| crystal | space group | system | functional | result |
|---|---|---|---|---|
| β-Ga2O3 | C2/m | Nb_{Ga} center, 4i lattice site, nearest-neighbour shell of 6 O atoms, mean separation 2.00 Å | DD-RSH-CAM | distance from the Nb atom to its nearest neighbour, O (charge +2) 1.89 Å; displacement of the Nb atom from the lattice site (charge +2) 0.08 Å; distance from the Nb atom to its nearest neighbour, O (charge +1) 1.96 Å; displacement of the Nb atom from the lattice site (charge +1) 0.02 Å; distance from the Nb atom to its nearest neighbour, O (charge 0) 2.05 Å; displacement of the Nb atom from the lattice site (charge 0) 0.03 Å |
| m-ZrO2 | - | Nb_{Zr} center | hybrid DFT (HSE06) | distance from the Nb atom to its nearest neighbour, O (charge +1) 1.92 Å; displacement of the Nb atom from the lattice site (charge +1) 0.04 Å; distance from the Nb atom to its nearest neighbour, O (charge 0) 2.01 Å; displacement of the Nb atom from the lattice site (charge 0) 0.03 Å; distance from the Nb atom to its nearest neighbour, O (charge -1) 2.11 Å; displacement of the Nb atom from the lattice site (charge -1) 0.06 Å |